DFT results

r²SCAN+rVV10 predicts that a t-Hf₀.₅Zr₀.₅O₂ (101) slab in vacuum (P42/nmc, 6 cation layers) (indexed on a 3.6 × 3.6 × 5.2 Å cell, Hf and Zr in alternate planes, bare, doped with 1 Y for Hf and 1 interstitial H per 45 Å² cell, dopants in the second cation layer) (remark: not checked against measurements; the doped film is only metastable) has an incorporation energy of Y from bixbyite Y₂O₃ and H₂O, with monoclinic HfO₂ as by-product of -0.272 eV per Y and a ΔE_vac(doped) − ΔE_vac(undoped) with ΔE_vac taken as dopant-side face minus far face of 0.02 eV.